Relaxed structures from a DFT study of these cases:
- MoCl5 adsorbed on a full inhibitor layer of (dimethylamino)dimethyl(octyl)silane (bound by SiMe2(nOct)(NMe2) + H* → SiC10H23* + C2H7N; 2.8 per nm²) on amorphous SiO2 with 4.1 OH per nm²
- the reaction O-[C10H23Si]* + MoCl5 → O-MoCl4* + [C10H23Si]Cl at a full inhibitor layer of (dimethylamino)dimethyl(octyl)silane (bound by SiMe2(nOct)(NMe2) + H* → SiC10H23* + C2H7N; 2.8 per nm²) on amorphous SiO2 with 4.1 OH per nm²
- the reaction O-H* + MoCl5 → O-MoCl4* + HCl at a full inhibitor layer of (dimethylamino)dimethyl(octyl)silane (bound by SiMe2(nOct)(NMe2) + H* → SiC10H23* + C2H7N; 2.8 per nm²) on amorphous SiO2 with 4.1 OH per nm²
- MoCl5 adsorbed on a full inhibitor layer of (dimethylamino)dimethyl(octyl)silane (bound by SiMe2(nOct)(NMe2) + H* → SiC10H23* + C2H7N; 2.8 per nm²), less one molecule per cell, on amorphous SiO2 with 4.1 OH per nm²
- the reaction O-H* + MoCl5 → O-MoCl4* + HCl at a full inhibitor layer of (dimethylamino)dimethyl(octyl)silane (bound by SiMe2(nOct)(NMe2) + H* → SiC10H23* + C2H7N; 2.8 per nm²), less one molecule per cell, on amorphous SiO2 with 4.1 OH per nm²
- the reaction O-[C10H23Si]* + MoCl5 → O-MoCl4* + [C10H23Si]Cl at a full inhibitor layer of (dimethylamino)dimethyl(octyl)silane (bound by SiMe2(nOct)(NMe2) + H* → SiC10H23* + C2H7N; 2.8 per nm²), less one molecule per cell, on amorphous SiO2 with 4.1 OH per nm²

They can include metastable forms and reference structures, such as a clean host or a free molecule. Learned potentials proposed many of the starting structures, and made any amorphous part.

A slab (C40Cl5H100MoO60Si33, net moment 1 μB), relaxed in r2SCAN+rVV10 with the first 34 atoms held:
239
Lattice="12.0481 0 0 -0.1842 12.0409 0 0 0 35" pbc="T T F"
H 6.495 8.504 6
H 1.397 2.37 6.221
H 5.891 4.253 6.189
H 11.44 11.547 6.236
O 0.269 11.591 6.618
O 0.771 2.226 6.933
O 8.161 3.645 7.092
H 10.633 4.226 7.212
Si 6.606 3.958 7.436
Si 6.571 8.685 7.449
Si 0.771 0.764 7.654
O 7.192 10.182 7.743
H 2.94 4.14 7.884
Si 9.444 3.98 8.027
O 5.941 2.668 8.148
O 7.549 7.546 8.092
O 5.076 8.57 8.086
O 2.237 0.405 8.21
O 6.488 5.182 8.481
O 9.145 0.083 8.704
O 11.695 0.874 8.784
O 9.067 5.368 8.81
O 3.884 10.753 8.875
O 9.703 2.679 8.951
Si 7.654 6.183 8.968
Si 7.948 10.878 9.001
Si 3.326 0.06 9.346
Si 10.2 1.178 9.301
Si 4.285 9.267 9.312
O 8.806 9.659 9.647
O 2.968 8.441 9.835
O 6.863 11.426 10.101
O 5.329 9.28 10.562
O 2.308 11.819 10.685
Si 2.992 4.307 9.339
O 2.916 5.898 9.521
O 4.465 1.178 9.665
Si 5.361 2.532 9.677
O 4.38 3.773 9.974
O 1.801 3.581 10.167
O 7.29 6.481 10.503
Si 2.808 7.041 10.629
O 6.508 2.655 10.843
O 10.334 1.101 10.905
Si 9.212 9.484 11.209
O 1.4 6.811 11.434
O 10.703 10.003 11.464
O 11.734 3.29 11.57
O 4.124 7.038 11.596
Si 1.303 3.32 11.689
O 9.004 7.979 11.73
Si 7.108 11.495 11.692
O 9.04 3.17 11.779
Si 10.456 2.366 11.929
Si 7.67 7.076 11.944
Si 4.972 8.403 11.917
Si 7.594 2.47 12.049
Si 2.017 0.306 12.133
O 7.888 0.88 12.099
O 8.216 10.398 12.098
O 1.976 1.934 12.229
O 0.33 11.836 12.336
O 6.409 7.95 12.519
O 5.837 11.203 12.638
O 1.732 4.562 12.682
Si 11.449 10.605 12.764
Si 1.217 6.095 12.904
O 3.963 9.256 12.854
O 8.019 5.886 12.959
O 0.326 9.36 13.244
O 2.769 11.648 13.258
O 10.765 1.807 13.398
O 7.168 2.839 13.579
O 11.837 5.976 13.711
O 1.982 7.198 13.845
O 10.392 11.218 13.849
H 5.026 5.247 13.908
Si 3.386 10.311 13.944
H 7.961 10.197 14.224
Si 1.18 8.54 14.348
Si 5.982 11.237 14.279
Si 10.357 0.692 14.486
Si 8.528 5.819 14.497
O 6.255 0.726 14.706
O 9.292 4.403 14.739
O 9.654 7.013 14.697
H 5.27 8.217 14.822
O 7.191 10.303 14.794
O 8.814 1.01 14.856
Si 7.414 1.837 14.864
O 2.293 9.565 14.89
O 4.592 10.73 14.912
C 4.772 5.051 14.955
Si 11.192 6.702 15.041
H 4.987 3.997 15.145
H 3.698 5.217 15.057
O 0.056 8.008 15.39
O 7.333 6.075 15.5
H 2.397 3.39 15.653
H 9.315 4.14 15.676
O 11.3 0.839 15.771
H 0.718 3.912 15.823
C 5.246 7.937 15.873
Si 5.784 6.179 16.051
O 7.157 2.48 16.321
C 1.55 3.429 16.342
H 4.239 8.12 16.251
H 5.928 8.612 16.394
H 10.692 9.751 16.439
H 4.493 0.556 16.463
O 11.2 5.917 16.507
H 1.246 2.404 16.557
H 4.198 2.277 16.676
H 9.235 10.718 16.684
H 1.236 10.752 16.709
H 1.693 6.606 16.913
H 7.168 11.408 16.864
H 1.869 0.355 17.073
H 3.398 6.188 17.086
C 10.231 10.506 17.078
C 4.622 1.391 17.15
Si 11.279 12.032 17.201
C 1.03 11.579 17.396
Si 6.426 1.608 17.577
C 2.426 6.131 17.568
Cl 9.188 4.235 17.845
Cl 8.814 7.567 17.776
C 6.994 11.953 17.791
Si 1.988 4.365 17.878
C 5.841 5.688 17.856
H 4.039 1.173 18.045
H 6.831 5.235 17.975
H 5.133 4.878 18.055
H 2.751 9.635 18.14
H 10.099 10.054 18.063
Mo 10.496 6.157 18.23
H 7.939 11.995 18.336
H 9.902 1.486 18.407
H 6.302 11.349 18.388
H 2.467 6.706 18.492
C 10.887 1.061 18.607
H 6.156 7.711 18.605
H 3.538 11.116 18.64
H 4.023 3.307 18.669
Cl -0.118 7.906 18.734
H 11.564 1.895 18.795
C 1.393 11.148 18.823
C 5.665 6.783 18.918
C 2.732 10.421 18.905
H 4.605 7.035 19.029
C 3.043 3.471 19.118
Cl 0.208 4.457 19.066
H 2.614 2.467 19.229
C 6.7 2.466 19.214
H 6.372 3.507 19.211
H 0.615 10.489 19.229
H 7.784 2.508 19.373
H 10.824 0.471 19.526
H 1.404 12.029 19.476
H 7.316 6.217 20.165
H 4.969 1.756 20.32
C 6.234 6.356 20.266
H 4.029 9.374 20.261
C 3.019 9.799 20.269
H 6.335 0.663 20.378
C 6.063 1.725 20.397
H 2.333 8.956 20.431
C 3.196 4.138 20.499
H 2.824 5.17 20.498
H 5.837 5.369 20.525
Cl 9.96 5.949 20.466
H 4.261 4.212 20.734
H 6.396 8.292 21.197
H 3.481 11.666 21.253
C 5.944 7.314 21.41
C 2.892 10.758 21.448
H 1.437 3.341 21.474
H 4.861 7.488 21.474
H 1.851 11.086 21.55
H 2.86 2.324 21.597
C 2.522 3.368 21.628
C 6.486 2.309 21.742
H 7.579 2.26 21.823
H 6.233 3.376 21.773
H 7.516 6.577 22.688
H 4.427 9.946 22.712
C 6.443 6.798 22.755
C 3.348 10.13 22.759
H 6.097 0.533 22.896
C 5.854 1.604 22.933
H 4.761 1.667 22.851
H 2.879 9.143 22.868
C 2.838 3.957 22.995
H 2.488 4.996 23.038
H 5.947 5.842 22.967
H 3.929 4.001 23.119
H 6.722 8.714 23.667
C 6.193 7.78 23.892
H 5.126 8.032 23.919
H 3.474 11.965 23.861
C 3.03 10.973 23.986
H 1.946 11.129 24.046
H 2.57 2.122 24.081
H 1.146 3.144 24.051
C 2.239 3.166 24.15
C 6.29 2.178 24.273
H 7.385 2.151 24.341
H 6.012 3.239 24.317
H 5.744 5.286 25.156
H 7.654 6.934 25.233
H 4.615 10.204 25.249
C 6.614 7.278 25.272
C 3.533 10.35 25.281
H 5.989 0.392 25.429
H 4.597 1.453 25.389
C 5.692 1.447 25.467
C 2.618 3.726 25.513
H 3.075 9.372 25.45
H 3.711 3.775 25.592
H 2.266 4.762 25.593
C 5.719 6.165 25.802
H 4.679 6.499 25.86
H 6.595 8.115 25.977
H 3.31 10.979 26.146
H 2.435 1.883 26.598
H 0.979 2.855 26.599
C 2.07 2.914 26.679
C 6.096 2.035 26.812
H 6.023 5.845 26.801
H 7.189 2.08 26.874
H 5.747 3.073 26.87
H 5.92 0.211 27.97
H 4.455 1.19 27.95
C 5.546 1.238 27.987
C 2.459 3.496 28.031
H 3.545 3.561 28.129
H 2.058 4.505 28.15
H 5.826 1.68 28.944
H 2.086 2.889 28.857

A slab (C30Cl4H77MoO60Si32, net moment 1 μB), relaxed in r2SCAN+rVV10 with the first 34 atoms held:
204
Lattice="12.0481 0 0 -0.1842 12.0409 0 0 0 35" pbc="T T F"
H 6.495 8.504 6
H 1.397 2.37 6.221
H 5.891 4.253 6.189
H 11.44 11.547 6.236
O 0.269 11.591 6.618
O 0.771 2.226 6.933
O 8.161 3.645 7.092
H 10.633 4.226 7.212
Si 6.606 3.958 7.436
Si 6.571 8.685 7.449
Si 0.771 0.764 7.654
O 7.192 10.182 7.743
H 2.94 4.14 7.884
Si 9.444 3.98 8.027
O 5.941 2.668 8.148
O 7.549 7.546 8.092
O 5.076 8.57 8.086
O 2.237 0.405 8.21
O 6.488 5.182 8.481
O 9.145 0.083 8.704
O 11.695 0.874 8.784
O 9.067 5.368 8.81
O 3.884 10.753 8.875
O 9.703 2.679 8.951
Si 7.654 6.183 8.968
Si 7.948 10.878 9.001
Si 3.326 0.06 9.346
Si 10.2 1.178 9.301
Si 4.285 9.267 9.312
O 8.806 9.659 9.647
O 2.968 8.441 9.835
O 6.863 11.426 10.101
O 5.329 9.28 10.562
O 2.308 11.819 10.685
Si 3.007 4.297 9.33
O 3.018 5.894 9.459
O 4.474 1.162 9.66
Si 5.364 2.517 9.669
O 4.372 3.741 9.989
O 1.787 3.618 10.157
O 7.318 6.457 10.522
Si 2.855 7.022 10.57
O 6.528 2.642 10.806
O 10.321 1.09 10.907
Si 9.178 9.475 11.219
O 1.407 6.794 11.272
O 10.662 10.016 11.465
O 11.72 3.25 11.563
O 4.129 7.03 11.586
Si 1.285 3.313 11.67
Si 7.084 11.497 11.702
O 9.038 3.163 11.805
O 8.995 7.969 11.763
Si 4.97 8.399 11.915
Si 10.444 2.338 11.951
Si 7.587 2.457 12.028
Si 7.664 7.056 11.976
Si 1.992 0.306 12.124
O 7.906 0.874 12.076
O 8.158 10.365 12.107
O 1.98 1.938 12.209
O 0.287 11.872 12.3
O 6.401 7.946 12.521
O 1.662 4.578 12.653
Si 1.147 6.12 12.725
Si 11.416 10.639 12.747
O 5.817 11.287 12.679
O 3.966 9.261 12.844
O 7.971 5.899 13.046
O 0.318 9.413 13.223
O 11.651 6.154 13.272
O 2.701 11.614 13.261
O 10.745 1.798 13.435
O 7.074 2.828 13.523
O 1.887 7.164 13.739
O 10.356 11.229 13.839
Si 3.353 10.289 13.94
H 4.641 5.244 14.098
Si 1.135 8.514 14.289
H 7.884 10.247 14.275
Si 5.918 11.314 14.331
Si 10.266 0.682 14.503
Si 8.434 5.719 14.593
O 9.165 4.273 14.742
O 6.145 0.797 14.818
O 8.707 1.007 14.779
Si 7.342 1.887 14.846
Si 11.19 6.631 14.759
H 5.16 8.073 14.757
O 9.618 6.841 14.875
O 2.278 9.483 14.864
O 7.132 10.392 14.859
O 4.529 10.751 14.92
H 4.986 3.914 15.208
C 4.637 4.945 15.151
O -0.038 7.939 15.263
H 3.599 4.975 15.496
O 7.267 5.969 15.631
H 9.306 3.984 15.657
O 11.71 5.451 15.828
C 5.154 7.86 15.824
O 11.077 0.774 15.878
Si 5.691 6.12 16.139
H 10.544 9.689 16.086
H 4.139 8.018 16.194
H 1.295 11.116 16.205
O 7.213 2.653 16.257
H 5.809 8.591 16.3
H 4.26 1.806 16.754
C 10.288 10.228 16.997
H 9.208 10.398 16.99
H 1.668 0.549 17.116
C 1.029 11.591 17.155
Si 11.231 11.826 17.184
H 3.282 9.891 17.274
H 5.936 11.614 17.31
H 7.663 11.965 17.397
Cl 1.941 6.549 17.489
C 4.693 2.301 17.627
H 4.411 3.354 17.596
Mo 0.057 5.191 17.559
Si 6.535 2.023 17.668
C 6.871 0.188 17.808
Cl 10.209 3.858 17.818
H 10.506 9.565 17.841
H 3.597 11.519 17.819
C 5.686 5.855 17.984
Cl 1.353 3.448 18.13
C 3.139 10.569 18.119
H 5.926 4.821 18.237
H 4.658 6.019 18.335
C 1.641 10.8 18.316
H 7.673 6.598 18.412
H 1.141 9.83 18.43
H 4.235 1.861 18.518
H 6.437 7.838 18.451
C 6.641 6.797 18.728
C 10.872 0.586 18.77
H 9.806 0.818 18.755
H 7.646 3.864 18.933
H 6.691 11.947 18.867
H 11.416 1.506 18.988
C 7.36 2.828 19.139
H 4.932 9.871 19.063
Cl 11.283 6.536 19.165
H 1.467 11.346 19.25
H 8.305 2.297 19.306
C 3.885 10.041 19.342
H 3.487 9.063 19.638
H 10.86 11.927 19.593
C 6.545 6.662 20.243
H 3.928 12.032 20.151
H 5.69 3.48 20.342
C 6.525 2.774 20.423
H 6.764 5.625 20.523
C 3.837 11.003 20.527
H 6.066 1.784 20.551
H 5.511 6.851 20.558
H 8.505 7.464 20.611
H 7.212 8.635 20.795
C 7.486 7.592 20.997
H 2.858 10.951 21.016
H 5.906 10.958 21.113
H 7.987 3.967 21.458
C 4.923 10.78 21.571
C 7.351 3.097 21.666
H 8.04 2.267 21.864
H 4.929 9.731 21.895
H 4.778 0.676 22.427
C 7.487 7.339 22.499
H 5.893 4.267 22.719
H 7.794 6.301 22.682
H 9.382 8.309 22.762
C 4.755 11.692 22.781
C 6.512 3.38 22.904
H 6.462 7.423 22.88
H 5.814 2.552 23.076
H 8.01 9.297 23.221
H 6.856 11.98 23.222
C 8.411 8.277 23.268
H 3.839 11.412 23.313
C 5.942 11.663 23.732
H 8.076 4.399 23.972
H 6.112 10.654 24.114
C 7.345 3.602 24.159
H 7.93 2.699 24.375
H 5.978 0.284 24.588
C 8.629 7.88 24.727
H 9.093 6.887 24.757
H 5.896 4.851 25.137
H 6.647 7.117 25.203
H 9.351 8.566 25.18
C 6.507 3.972 25.376
H 6.854 8.841 25.522
H 5.798 3.163 25.592
C 7.353 7.869 25.56
H 8.064 5.05 26.384
C 7.34 4.261 26.617
H 7.566 7.646 26.607
H 7.927 3.373 26.873
H 5.928 5.591 27.583
C 6.492 4.682 27.809
H 5.77 3.905 28.071
H 7.103 4.879 28.691

A molecule (C10ClH23Si), relaxed in r2SCAN+rVV10:
35
C10ClH23Si
Si -0.155 0.235 -3.069
C -0.301 0.133 -4.92
H -1.307 0.396 -5.25
H -0.085 -0.876 -5.275
H 0.404 0.817 -5.4
C -0.528 1.95 -2.45
H -1.509 2.281 -2.793
H -0.521 1.993 -1.36
H 0.217 2.66 -2.821
C -2.826 -0.315 3.827
C -1.358 -0.717 3.811
C -0.621 -0.214 2.576
C 0.846 -0.628 2.546
C 1.64 -0.033 1.386
C 1.145 -0.465 0.011
C 1.998 0.09 -1.123
C 1.537 -0.346 -2.518
H -2.933 0.772 3.802
H -3.335 -0.68 4.72
H -3.35 -0.717 2.957
H -0.859 -0.334 4.708
H -1.273 -1.808 3.859
H -1.135 -0.585 1.683
H -0.689 0.881 2.535
H 1.316 -0.33 3.49
H 0.91 -1.722 2.506
H 2.694 -0.314 1.489
H 1.608 1.062 1.451
H 1.131 -1.56 -0.047
H 0.107 -0.148 -0.125
H 3.038 -0.22 -0.97
H 2.001 1.185 -1.063
H 2.241 0.03 -3.272
H 1.57 -1.439 -2.603
Cl -1.62 -1.033 -2.295

A slab (C30Cl5H78MoO60Si32, net moment 1 μB), relaxed in r2SCAN+rVV10 with the first 34 atoms held:
206
Lattice="12.0481 0 0 -0.1842 12.0409 0 0 0 32.5" pbc="T T F"
H 6.495 8.504 6
H 1.397 2.37 6.221
H 5.891 4.253 6.189
H 11.44 11.547 6.236
O 0.269 11.591 6.618
O 0.771 2.226 6.933
O 8.161 3.645 7.092
H 10.633 4.226 7.212
Si 6.606 3.958 7.436
Si 6.571 8.685 7.449
Si 0.771 0.764 7.654
O 7.192 10.182 7.744
H 2.94 4.14 7.884
Si 9.444 3.98 8.027
O 5.941 2.668 8.148
O 7.549 7.546 8.092
O 5.076 8.57 8.086
O 2.237 0.405 8.21
O 6.488 5.182 8.481
O 9.145 0.083 8.704
O 11.695 0.874 8.784
O 9.067 5.368 8.81
O 3.884 10.753 8.875
O 9.703 2.679 8.951
Si 7.654 6.183 8.968
Si 7.948 10.878 9.001
Si 3.326 0.06 9.347
Si 10.2 1.178 9.301
Si 4.285 9.267 9.312
O 8.806 9.659 9.647
O 2.968 8.441 9.835
O 6.863 11.426 10.101
O 5.329 9.28 10.562
O 2.308 11.819 10.685
Si 3.018 4.3 9.333
O 3.043 5.896 9.469
O 4.475 1.159 9.66
Si 5.368 2.51 9.668
O 4.38 3.736 9.993
O 1.797 3.627 10.164
O 7.296 6.467 10.512
Si 2.862 7.024 10.577
O 6.538 2.62 10.801
O 10.345 1.089 10.903
Si 9.176 9.464 11.216
O 1.415 6.799 11.272
O 10.664 10 11.445
O 11.724 3.263 11.56
O 4.127 7.045 11.605
Si 1.289 3.326 11.675
Si 7.094 11.495 11.708
O 9.05 3.161 11.793
O 8.995 7.956 11.75
Si 10.457 2.339 11.94
Si 4.973 8.41 11.925
O 7.97 0.857 12.039
Si 7.611 2.429 12.007
Si 7.655 7.06 11.963
Si 1.991 0.308 12.123
O 8.144 10.34 12.108
O 1.971 1.941 12.211
O 0.29 11.859 12.293
O 6.405 7.953 12.527
O 1.651 4.59 12.662
Si 1.133 6.136 12.726
Si 11.429 10.612 12.724
O 5.846 11.363 12.73
O 3.987 9.287 12.859
O 7.952 5.88 13.008
O 11.637 6.216 13.24
O 0.33 9.394 13.206
O 2.701 11.625 13.266
O 10.763 1.794 13.426
O 7.091 2.759 13.506
O 1.892 7.163 13.752
O 10.355 11.194 13.806
Si 3.348 10.301 13.954
H 4.885 4.605 14.124
Si 1.125 8.508 14.299
H 7.868 10.216 14.323
Si 5.926 11.33 14.387
Si 10.308 0.645 14.47
Si 8.477 5.686 14.529
O 9.198 4.228 14.702
H 4.643 7.617 14.7
O 8.756 0.963 14.79
Si 11.207 6.591 14.785
O 9.61 6.829 14.838
Si 7.405 1.872 14.861
O 2.264 9.497 14.872
O 7.095 10.333 14.885
O 4.518 10.775 14.942
O 6.218 0.781 14.975
H 10.108 4.235 15.034
C 4.645 4.616 15.192
H 3.59 4.894 15.277
O -0.043 7.934 15.279
H 4.772 3.603 15.578
O 7.268 5.772 15.561
O 11.611 5.33 15.705
C 5.041 7.576 15.714
O 11.194 0.7 15.807
H 5.804 8.35 15.814
Si 5.688 5.875 16.079
O 7.319 2.764 16.202
H 7.838 3.576 16.168
H 4.217 7.828 16.389
H 9.966 9.755 16.39
H 2.19 0.43 16.546
H 2.078 3.719 16.492
H 0.659 2.684 16.661
H 0.827 10.286 16.78
H 8.727 10.902 16.915
C 1.202 3.518 17.113
H 1.895 6.684 17.069
C 9.723 10.512 17.141
Si 11.016 11.852 17.227
H 4.747 0.785 17.265
Si 0.127 5.019 17.254
H 3.454 10.625 17.428
C 2.014 0.011 17.545
C 0.645 11.085 17.506
C 1.099 6.511 17.808
H 0.457 7.399 17.757
H 10.063 3.906 17.895
C 5.784 5.63 17.927
H 1.557 3.197 18.095
H 6.196 4.637 18.149
H 7.614 6.749 18.114
H 9.664 10.004 18.109
C 3.12 11.44 18.081
C 4.407 0.438 18.248
H 1.761 0.867 18.183
C 10.655 4.735 18.293
H 4.763 5.641 18.335
H 10.023 5.628 18.303
H 9.815 1.47 18.385
H 6.177 7.708 18.385
H 7.012 1.492 18.492
H 0.566 10.577 18.48
H 5.94 11.196 18.549
C 10.789 1.014 18.582
C 6.626 6.727 18.588
H 3.976 1.322 18.741
H 11.525 1.815 18.667
H 3.403 7.692 18.849
H 2.907 10.982 19.056
C 5.414 12.004 19.074
C 1.714 6.412 19.203
H 10.903 4.489 19.329
H 2.336 5.512 19.284
H 9.172 7.79 19.28
C 6.563 1.094 19.411
H 1.96 8.539 19.352
C 2.554 7.636 19.544
H 10.725 0.517 19.553
H 11.443 8.834 19.602
H 5.986 1.923 19.838
H 8.351 0.011 19.939
H 0.921 6.294 19.951
H 5.044 11.566 20.011
H 8.815 2.532 20.12
C 6.786 6.572 20.097
H 7.266 5.609 20.317
C 7.652 0.715 20.406
C 9.058 7.724 20.368
H 7.13 8.665 20.455
H 4.788 8.862 20.494
Cl 4.229 3.903 20.58
H 5.789 6.528 20.551
H 9.518 6.773 20.667
C 7.581 7.706 20.74
C 11.308 8.843 20.691
H 9.392 9.83 20.67
C 8.397 1.935 20.935
H 11.704 10.965 20.926
Cl 1.102 3.284 21.04
C 3.071 7.664 20.974
C 9.82 8.876 21.008
H 11.728 7.898 21.053
H 3.415 9.782 21.053
H 1.093 9.947 21.05
H 7.197 0.182 21.248
H 3.618 6.736 21.185
C 3.978 8.858 21.234
C 0.031 10.006 21.295
Cl 2.564 0.459 21.488
H 7.715 2.579 21.497
H 9.22 1.658 21.598
H 2.225 7.681 21.672
H 7.495 7.641 21.83
Mo 3.109 2.563 21.957
H 9.678 8.852 22.096
H 6.226 10.158 22.088
H -0.059 10.016 22.385
C 4.572 8.906 22.633
H 4.838 11.036 22.689
H 5.167 8 22.807
Cl 5.088 1.862 22.912
C 5.444 10.135 22.854
H 3.766 8.888 23.378
Cl 2.504 3.476 23.907
C 6.078 10.191 24.235
H 6.72 9.322 24.404
H 6.689 11.087 24.358
H 5.317 10.196 25.019

A slab (C30Cl5H78MoO60Si32, net moment 1 μB), relaxed in r2SCAN+rVV10 with the first 34 atoms held:
206
Lattice="12.0481 0 0 -0.1842 12.0409 0 0 0 32.5" pbc="T T F"
H 6.495 8.504 6
H 1.397 2.37 6.221
H 5.891 4.253 6.189
H 11.44 11.547 6.236
O 0.269 11.591 6.618
O 0.771 2.226 6.933
O 8.161 3.645 7.092
H 10.633 4.226 7.212
Si 6.606 3.958 7.436
Si 6.571 8.685 7.449
Si 0.771 0.764 7.654
O 7.192 10.182 7.744
H 2.94 4.14 7.884
Si 9.444 3.98 8.027
O 5.941 2.668 8.148
O 7.549 7.546 8.092
O 5.076 8.57 8.086
O 2.237 0.405 8.21
O 6.488 5.182 8.481
O 9.145 0.083 8.704
O 11.695 0.874 8.784
O 9.067 5.368 8.81
O 3.884 10.753 8.875
O 9.703 2.679 8.951
Si 7.654 6.183 8.968
Si 7.948 10.878 9.001
Si 3.326 0.06 9.347
Si 10.2 1.178 9.301
Si 4.285 9.267 9.312
O 8.806 9.659 9.647
O 2.968 8.441 9.835
O 6.863 11.426 10.101
O 5.329 9.28 10.562
O 2.308 11.819 10.685
Si 3.017 4.298 9.331
O 3.036 5.895 9.462
O 4.474 1.161 9.659
Si 5.367 2.511 9.668
O 4.38 3.738 9.992
O 1.798 3.621 10.16
O 7.308 6.457 10.52
Si 2.858 7.022 10.572
O 6.539 2.621 10.796
O 10.345 1.094 10.904
Si 9.173 9.466 11.218
O 1.411 6.795 11.267
O 10.659 10.004 11.456
O 11.725 3.269 11.558
O 4.128 7.038 11.594
Si 1.291 3.324 11.672
Si 7.092 11.501 11.706
O 9.048 3.168 11.793
O 8.993 7.959 11.755
Si 10.456 2.347 11.938
Si 4.971 8.403 11.92
O 7.967 0.863 12.043
Si 7.607 2.436 12.007
Si 7.658 7.057 11.971
Si 1.989 0.305 12.123
O 8.14 10.344 12.107
O 1.967 1.938 12.211
O 0.29 11.854 12.3
O 6.401 7.947 12.525
O 1.665 4.587 12.654
Si 1.143 6.132 12.724
Si 11.417 10.619 12.738
O 5.836 11.369 12.716
O 3.991 9.275 12.862
O 7.955 5.898 13.042
O 0.299 9.395 13.241
O 11.653 6.198 13.257
O 2.702 11.619 13.26
O 10.759 1.812 13.428
O 7.079 2.776 13.499
O 1.903 7.171 13.736
O 10.341 11.219 13.809
Si 3.351 10.298 13.948
H 4.793 5.028 14.07
Si 1.129 8.503 14.305
H 7.874 10.242 14.297
Si 5.924 11.34 14.373
Si 10.292 0.67 14.475
Si 8.48 5.709 14.565
O 9.168 4.233 14.741
O 8.743 0.997 14.793
Si 11.236 6.565 14.807
Si 7.382 1.892 14.858
O 9.644 6.821 14.864
H 5.193 8.043 14.885
O 2.272 9.492 14.867
O 7.104 10.355 14.864
O 4.522 10.776 14.93
O 6.202 0.792 14.956
H 10.083 4.219 15.057
C 4.616 4.887 15.14
H 3.566 5.131 15.326
O -0.007 7.901 15.304
H 4.77 3.83 15.372
O 7.289 5.837 15.614
O 11.639 5.297 15.721
O 11.168 0.726 15.821
C 5.211 7.77 15.94
Si 5.718 6 16.144
O 7.265 2.779 16.2
H 7.802 3.579 16.186
H 9.938 9.814 16.181
H 2.164 0.199 16.342
H 4.208 7.939 16.344
H 5.895 8.461 16.436
H 2.129 3.69 16.638
H 0.7 2.654 16.689
H 0.682 10.145 16.75
H 8.685 10.87 16.838
C 9.69 10.48 17.012
H 4.683 0.581 17.099
H 1.846 6.682 17.122
C 1.208 3.482 17.189
H 3.346 10.344 17.157
Si 10.98 11.813 17.2
Si 0.118 4.98 17.282
C 0.588 10.992 17.437
C 1.836 11.872 17.366
H 6.158 11.04 17.69
H 0.403 7.354 17.836
C 3.092 11.157 17.845
H 10.072 3.808 17.875
C 1.063 6.478 17.867
H 9.654 9.863 17.915
C 4.468 0.043 18.028
H 1.877 0.725 17.985
C 5.761 5.565 17.962
H 6.185 4.558 18.07
H 1.491 3.144 18.19
H 9.957 5.539 18.23
C 10.619 4.669 18.271
H 4.732 5.506 18.342
H 7.528 6.759 18.287
H 0.53 10.536 18.439
H 9.818 1.371 18.53
C 5.535 11.361 18.534
C 10.801 0.904 18.631
H 11.548 1.697 18.71
H 4.183 0.809 18.763
C 6.568 6.576 18.785
H 6.048 7.543 18.792
H 2.875 10.683 18.81
H 3.319 7.748 18.868
H 6.852 1.094 19.022
H 5.23 10.443 19.05
H 10.833 4.461 19.322
H 2.364 5.505 19.31
C 1.704 6.381 19.252
H 8.306 11.317 19.267
H 1.853 8.511 19.441
C 6.541 0.158 19.505
H 10.812 0.35 19.573
C 2.499 7.636 19.591
H 8.731 8.187 19.568
H 0.931 6.224 20.016
H 10.726 9.662 19.968
C 7.576 11.478 20.066
Cl 4.328 3.207 20.237
H 7.415 5.211 20.21
C 6.827 6.138 20.224
H 9.478 6.74 20.22
H 5.889 0.446 20.341
H 11.549 8.169 20.37
H 7.275 10.478 20.404
C 8.893 7.626 20.496
H 4.768 8.894 20.621
H 5.871 5.887 20.699
C 10.995 9.01 20.807
Cl 2.369 0.661 20.86
H 8.697 1.202 20.911
C 3.055 7.66 21.005
H 3.318 9.796 21.01
C 7.551 7.184 21.072
C 8.404 0.196 21.219
H 3.664 6.764 21.177
H 6.907 8.064 21.194
C 3.892 8.9 21.282
H 0.761 10.112 21.283
C 9.718 8.481 21.45
Cl 0.784 3.32 21.56
H 9.114 11.733 21.592
H 2.227 7.604 21.723
H 9.112 9.324 21.808
C 11.897 9.765 21.773
Mo 2.917 2.673 21.851
H 7.705 0.295 22.054
H 7.708 6.781 22.079
H 11.39 10.642 22.185
H 9.974 7.892 22.339
H 6.14 10.165 22.354
H 4.7 11.142 22.548
H 0.143 9.13 22.612
C 4.351 9.035 22.726
C 5.223 10.265 22.947
Cl 3.304 4.628 23.011
H 4.902 8.134 23.027
H 3.472 9.089 23.381
Cl 3.558 1.531 23.67
C 5.58 10.498 24.407
H 6.21 11.38 24.533
H 6.119 9.642 24.821
H 4.68 10.641 25.011
